HSE06-D3(BJ)//r2SCAN+rVV10 run on Si(100)-(2×1) surface with every surface dimer terminated by one H per atom, etch step (*O)2(*SiH)SiH + H(g) → (*O)(*SiH)SiH2 + *O• (H• breaking the Si-O back bond, from the Si side; O inserted in two of its back bonds), 1.18 nm² supercell (remark: not checked against measurements; other bonds change too) finished: reaction energy (from the separated reactants to the product) = -1.65 eV
HSE06-D3(BJ)//r2SCAN+rVV10 run on otherwise H-covered Si(001)-2×1, with one As atom just under the site, reaction Cl* + H* → HCl(g) (recombinative desorption) at the two atoms of one dimer (Si-Cl and Si-H), 2.36 nm² cell (remark: r2SCAN+rVV10 missed its lab check on barriers) finished: reverse barrier (from the adsorbed products) = 0.25 eV